DFT results

amorphous Ru37Ta37N26 with one added Ag atom, relaxed from the largest voids, mean over sites
functional: RPBE on r2SCAN geometries
remark: the same calculation in r2SCAN missed its lab check; a learned potential made the glass; single hops understate the barrier to diffusion
barrier of the easiest single hop: 1.50 eV
solution energy at the easiest hop's saddle (against bulk Ag): 3.84 eV

amorphous indium gallium oxide with an atomic In:Ga ratio of 1:1, O atom (bonded to 3 In; 2.45 Å from the defect) at an O vacancy (charge 0; the missing O was bonded to 3 In and 1 Ga; nearest metals Ga at 1.7 Å, In at 2.0 Å, In at 2.5 Å, In at 2.7 Å and In at 3.2 Å)
functional: LAK on r2SCAN geometries
remark: such values missed their lab check; a learned potential made the glass; it may ionize in a larger cell
quadrupole coupling C_Q of ¹⁷O: 4.38 MHz

Ta (space group Im-3m, cubic), unsupported (110) film with a thickness of 0.7 nm, made, 3 atomic layers, with 6.5 O atoms/nm² adsorbed in an ordered layer on the top face
functional: PBEsol on rescaled r2SCAN geometries
remark: this method missed its lab check on elements' work functions
work function (mean of the top and bottom faces): 4.84 eV

interstitial O at the coincidence interface of Al-terminated θ-CuAl2(001) with O-terminated α-quartz SiO2(0001), one solute atom per 1.08 nm², matched at 3:5 surface cells, rotated by 15°, SiO2 strained by 3.5% and -0.4%
functional: GGA-PBEsol
remark: the same calculation in r2SCAN missed its lab check; an idealized interface, with no sites tried inside the SiO2; the partner has distorted; the conductor would break within itself first; the fracture surfaces are metastable; the bare oxygen-rich face may have a lower form
Rice-Wang change in the work of separation per solute atom (negative if embrittling) (solute on the CuAl2 fracture surface): 0.34 eV

Ti substitutional at the Se site of freestanding single-layer 2H-WSe2
functional: dielectric-dependent range-separated hybrid r2SCAN
most stable charge with Fermi level in mid gap: 0.00 e
highest stable charge: 1 e
lowest stable charge: -1 e

Ga dangling bond (backed by three N) with Ge in place of the Ga near the interface of SiO2 on the polar faces of GaN, 0.7 Å into the GaN from interface 1, the Ga face, (0001), of GaN against SiO2
functional: HISS
remark: one site in one model; a hybrid's energy for a metal is a doubtful reference; not checked against measurements
passivation reaction energy (negative if exothermic) exchanging atoms with Ge and α-Ga (Fermi level at mid-gap of GaN): 1.3 eV

a shorted capacitor of wurtzite Al0.67Sc0.33N (0001) between Ti-ended TiN(111) electrodes, 8 cation planes thick, ordered alloy with zigzag chains of the rarer cation, rock-salt TiN strained to fit the film, single domain, with 1/3 N added for each outermost cation at its top interface, polarized toward the top interface, planes counted from the interface that the polarization points away from
functional: r2SCAN+rVV10
remark: not checked against measurements; the electrode is strained by up to 5.6%
out-of-plane polar cation-anion offset in cation plane 1: 0.63 Å
out-of-plane polar cation-anion offset in cation plane 2: 0.52 Å
out-of-plane polar cation-anion offset in cation plane 3: 0.53 Å
out-of-plane polar cation-anion offset in cation plane 4: 0.54 Å
out-of-plane polar cation-anion offset in cation plane 5: 0.54 Å
out-of-plane polar cation-anion offset in cation plane 6: 0.53 Å

ZrO2 (space group P42/nmc, tetragonal), Ni_Zr defect, in the growth that favours it most, with chemical potentials relative to the elements of -1.31 eV for Ni and -8.96 eV for Zr
functional: r2SCAN with HSE06 band edges
remark: an unsure finite-size correction; not checked against measurements
formation energy with Fermi level at valence band top (charge +6): -4.97 eV

bare TiN(100), reaction Ru(dmbd)(CO)3 → Ru(dmbd)(CO)2* + CO* (Ru(dmbd)(CO)3 = tricarbonyl(2,3-dimethylbutadiene)ruthenium) at a full inhibitor layer of ethanol (bound by EtOH → C2H5O* + ½ H2; 6.7 per nm²), 1.78 nm² cell, gas at 10 Pa
functional: transition-state theory on r2SCAN+rVV10
remark: not checked against measurements; an unconfirmed saddle; with estimated vibrations
Arrhenius activation energy of the reaction from the adsorbed state (250 °C): 1.94 eV
log10 of the prefactor of the reaction from the adsorbed state in s⁻¹ (250 °C): 11.8
log10 of the rate constant of the reaction from the adsorbed state in s⁻¹ (250 °C): -6.9
log10 of the reverse rate constant in s⁻¹ (250 °C): 6.8
log10 of the forward rate per site in s⁻¹, ignoring the reverse reaction (250 °C): -18.0

zinc-blende GaAs, P_Ga defect, charge +2, atom: As with 1 P at 2.38 Å and 3 Ga at 2.53 Å, 2.4 Å from the defect
functional: r2SCAN ΔSCF
remark: such values missed their lab check; one k-point can split like atoms by about 0.3 eV
core-level As 3d binding-energy shift (relative to the perfect crystal): 1.15 eV
initial-state part of the As 3d shift (relative to the perfect crystal): 1.25 eV
final-state (screening) part of the As 3d shift (relative to the perfect crystal): -0.10 eV

ordinary bond between two As atoms in the near-interface region of Al2O3 on (001)-oriented, As-terminated In0.5Ga0.5As, 1.2 Å into the In0.5Ga0.5As from interface 1, the upper As-terminated (001) face of In0.5Ga0.5As against Al2O3, at a site bonded to 1 As + 1 Ga + 1 In
functional: TASK
remark: one site in one model; the same calculation in HSE06 missed its lab check
effective correlation energy U (charge +1): 0.12 eV

reaction AlHI(a) → AlI(a) + H(a) on Al-terminated γ-TiAl(110)
functional: optB88-vdW//rev-vdW-DF2
remark: the same calculation in rev-vdW-DF2 missed its lab check; no saddle, as the path falls straight to the products
energy of the proposed path's top above the adsorbed reactant: 0.10 eV

Cu2O(100) with 5.6 bridging OH per nm² (a model of copper's native oxide), reaction [C4H9S]* + Ru(EtCp)2 → EtCp* + [C4H9S]Ru(EtCp) (Ru(EtCp)2 = bis(ethylcyclopentadienyl)ruthenium) at a full inhibitor layer of butanethiol (bound by BuSH + OH* → C4H9S* + H2O; 5.6 per nm²), 1.43 nm² cell
functional: optB88-vdW//r2SCAN+rVV10
remark: not checked against measurements; a surface atom is drawn up, over an unknown barrier; an inhibitor lifts off the surface, over an unknown barrier; crowded by its periodic images; from a constrained structure, not a true saddle
activation barrier (from the adsorbed state): 6.19 eV

NH3(ads) → NH2(ads) + H(ads) on HfN(100) with mixed Hf/N termination
functional: RPBE//rev-vdW-DF2
remark: the program warned about an electronic state
activation barrier from the adsorbed reactant: 1.06 eV
energy of the transition state relative to the gas-phase reactant: 0.48 eV

clean Cu(111), reaction Hf(OtBu)4 → C16H35HfO4* + H* (by C-H scission; Hf(OtBu)4 = tetrakis(tert-butoxo)hafnium) at a full inhibitor layer of butylphosphonic acid (bound by BuPO3H2 → PC4H10O3* + ½ H2; 5.4 per nm²), 1.48 nm² cell, gas at 10 Pa
functional: transition-state theory on rev-vdW-DF2//r2SCAN+rVV10
remark: not checked against measurements; a surface atom is drawn up, over an unknown barrier; from a constrained structure, not a true saddle; with estimated vibrations
Arrhenius activation energy of the reaction from the adsorbed state (250 °C): 3.08 eV
log10 of the rate constant of the reaction from the adsorbed state in s⁻¹ (250 °C): -18.1
log10 of the reaction probability per collision (250 °C): -35.0

a shorted capacitor of wurtzite AlN (0001) between VO2-ended SrVO3(001) electrodes, 8 cation planes thick, cubic perovskite SrVO3 strained to fit the film, abrupt single-domain model
functional: r2SCAN+rVV10
remark: the same calculation in HSE06 missed its lab check; an electrode reconstructed; sensitive to spin
electron barrier (interface that the polarization points away from): 3.44 eV
electron barrier (interface that the polarization points toward): 1.82 eV
hole barrier (interface that the polarization points away from): 1.44 eV
hole barrier (interface that the polarization points toward): 3.06 eV

amorphous-phase TiSi2O6, reaction Ti-O + H2O → Ti-OH + H-O of one molecule with one Ti-O bond, at one 1.75 Å bond picked for a low transition state, with the attacked Ti bonded to 4 O, and the leaving O to 2 Ti at an angle of 99° to the bond
functional: r2SCAN on r2SCAN+rVV10 geometries
remark: barely checked against measurements; a learned potential made the glass; other bonds change too; probably about 0.2 eV too low, to judge by coupled cluster on molecules; the search is unsure in glasses with a metal; the attacked bond doesn't fully break
activation barrier (from the molecule's lowest state beside the bond): 0.99 eV

clean Sc2O3(111) slab with the bixbyite structure, top Sc atom (originally bonded to 5 O) carrying 3 HCOO (the surface has 3 H on its O atoms), 1.67 nm² cell
functional: r2SCAN+rVV10
remark: a state may be metastable
Bader charge of the Sc atom: 2.11 e
total Bader charge of the ligands: -2.42 e
outward displacement of the Sc atom: 1.57 Å
length of the Sc atom's shortest bond to the surface: 1.90 Å
number of the Sc atom's remaining bonds to the surface: 3

θ-CuAl2 (space group I4/mcm), Co on Cu's site
functional: r²SCAN
remark: not checked against measurements
lowest principal value of the elastic dipole (positive if it expands the crystal): -3.6 eV
middle principal value of the elastic dipole (positive if it expands the crystal): -2.0 eV
highest principal value of the elastic dipole (positive if it expands the crystal): -2.0 eV

H/Ru(0001) (1 ML, fcc hollow), C atom (in C6H12; bonded to H and 2 C, and to Ru of the surface; C-C 1.49 to 1.54 Å, C-surface Ru 2.17 Å) of reacted 3-hexyne (turned into C6H11 (with H from the slab, on H and Ru)), coverage 0.99 per nm²
functional: RPBE ΔSCF on r2SCAN+rVV10 geometries
remark: its lab check passed, but had no case like this; other products may be lower
core-level C 1s binding energy (from the Fermi level, calibrated to one measured line): 283.62 eV

amorphous Si3N4 with 4.3 NH2 and 4.3 NH per nm², reaction N-[C3H7Cl2Si]* + MoO2Cl2 → N-MoOCl2(O[C3H7Cl2Si])* at a full inhibitor layer of trichloro(propyl)silane (bound by Si(nPr)Cl3 + H* → SiC3H7Cl2* + HCl; 2.6 per nm²), less one molecule per cell,, 1.16 nm² cell
functional: r2SCAN+rVV10
remark: not checked against measurements; an unconfirmed saddle; its edge-sharing tetrahedra may be unusually reactive; one patch of a glass that a learned potential made; the slab has a lower form
transition-state energy (relative to the separated reactants): 1.32 eV
activation barrier (from the adsorbed state): 1.94 eV

HfO2:Gd (12.5 cat%) in the monoclinic P21/c phase with compensating V_O on 3.12% of sites, clamped to the polar phase's (001) plane at -2% biaxial strain, in its own lowest orientation, one quasi-random Hf28Gd4O62 cell
functional: GGA-PBEsol
remark: not checked against measurements
mean static permittivity (at fixed strain): 17.5
static permittivity normal to the film (at fixed strain, with its long axis along the film's normal and its twofold axis in the film's plane): 15.6
mean optical permittivity: 4.89
lowest principal static permittivity (at fixed strain): 15.3
middle principal static permittivity (at fixed strain): 18.1
highest principal static permittivity (at fixed strain): 19.0

the reaction CH3N(CH)CHCN(CH2)CH3* → CH3N(C)CHCN(CH2)CH3* + H* on Co(0001)
functional: rev-vdW-DF2
C-H distance in the transition state (breaking bond): 1.52 Å
magnitude of the transition state's imaginary frequency (rigid slab): 726 cm-1
net Bader charge on the adsorbate in the transition state: -1.13 e
zero-point correction to the forward barrier: -0.12 eV

conversion of Al(iPr2AMD)(C2H5)2* to Al(C2H5)2* and iPr2AMD* on CoAl(110) with both Al and Co in the terminating layer, iPr-amd: N,N'-diisopropylacetamidinate
functional: rev-vdW-DF2
Al-N distance in the transition state (breaking bond): 2.78 Å
magnitude of the transition state's imaginary frequency (rigid slab): 59 cm-1
net Bader charge on the adsorbate in the transition state: -0.25 e
zero-point correction to the forward barrier: -0.01 eV

tetragonal (P42/nmc) phase of Hf0.5Zr0.5O2 doped with Gd on 6.25% of cation sites, with 1.56% of the O sites vacant for charge compensation, clamped to the polar phase's (111) plane at +3% biaxial strain, in its own lowest orientation, one quasi-random Hf15Zr15Gd2O63 cell
functional: r2SCAN+rVV10
remark: the tetragonal cell is distorted, and is tetragonal only on average
mean Bader charge of Gd: 2.23 e
mean Bader charge of Hf: 2.72 e
mean Bader charge of Zr: 2.69 e
mean Bader charge of O: -1.36 e

amorphous SiO2 with 4.1 OH/nm², band of the antisymmetric C-H stretch of CH3 bonded to N (the lower in wavenumber of 2 such; 4 modes per cell) at the reacting site before the step O-H* + O-Hf(C5H5)(NMe2)2* → (O)2Hf(C5H5)(NMe2)* + HNMe2 (earlier: HfCp(NMe2)3 binds at O-H and loses NMe2 as HNMe2), 1.5 nm² cell
functional: GGA-PBEsol
remark: not checked against measurements; one small patch, and a learned potential made the glass; rough, from few k-points
infrared intensity (per cell, summed over both in-plane directions): 140 km/mol

intermediate in the gas-phase ligand-exchange reaction Al(CH3)2Cl + BH3 → AlH(CH3)2 + BH2Cl, singlet, with both the old and the new bonds
functional: r2SCAN-D4//ωB97X-D3(BJ)
remark: not checked against measurements
enthalpy at 298 K relative to the separated reactants: -93.2 kJ/mol

the reaction CCCCC* → CCC* + C2* on Al/Sc-terminated Al3Sc(111)
functional: rev-vdW-DF2
remark: the surface itself rearranges
C-C distance in the transition state (breaking bond): 1.97 Å
magnitude of the transition state's imaginary frequency (rigid slab): 417 cm-1
net Bader charge on the adsorbate in the transition state: -4.88 e
zero-point correction to the forward barrier: -0.06 eV

bare Rh(111), surface Rh atom (bonded to 9 Rh, and to N of the adsorbate; 0.1 Å above the adsorbate-free surface's top heavy atom) beside intact adsorbed MeNH2, coverage 1.01 per nm²
functional: r2SCAN ΔSCF on r2SCAN+rVV10 geometries
remark: its lab check passed, but had no case like this
core-level Rh 3d5/2 binding energy (from the Fermi level, calibrated to one measured line): 307.20 eV
core-level Rh 3d5/2 binding-energy shift (relative to the substrate's own line): -0.02 eV
initial-state part of the Rh 3d5/2 shift (relative to the substrate's own line): -0.19 eV
final-state (screening) part of the Rh 3d5/2 shift (relative to the substrate's own line): 0.17 eV

tmeda adsorbed on Ni(111), tmeda: tetramethylethylenediamine
functional: rev-vdW-DF2
remark: this method missed its lab check on binding energies
harmonic free energy of adsorption at 10 Pa (200 °C): -0.07 eV
harmonic free energy of adsorption at 10 Pa (300 °C): 0.24 eV
harmonic free energy of adsorption at 10 Pa (400 °C): 0.54 eV

Nb (space group Im-3m, cubic), O_i defect, most stable site, O next to 6 Nb
functional: r²SCAN
remark: rough, from a coarse k-mesh
relaxation volume: 7.1 Å³

hydrogen-terminated silicon (110) with one Si-H bond per top-layer atom, etch step (*Si)SiF3 + H2O(g) → *SiH + SiF3(OH)(g) (H2O breaking the last Si-Si back bond; once the site has reacted with 2 HF), 1.25 nm² cell
functional: rev-vdW-DF2//r2SCAN+rVV10
remark: not checked against measurements; may include the relief of strain in an etched pit
reaction energy (from the separated reactants to the separated products): -2.12 eV
reaction energy (from the separated reactants to the adsorbed products, before desorption): -2.43 eV
desorption energy of the gaseous product: 0.31 eV